Simulation summary

* gas-phase addition Mo((CH3)3CN)2Cl2 + H2 → MoH((CH3)3CNH)((CH3)3CN)Cl2: ωB97M-V//ωB97X-D3(BJ) Eckart tunneling coefficient of the highest-lying transition state at 100 °C 8, Eckart tunneling coefficient of the highest-lying transition state at 200 °C 3, Eckart tunneling coefficient of the highest-lying transition state at 300 °C 2, Eckart tunneling coefficient of the highest-lying transition state at 400 °C 1.6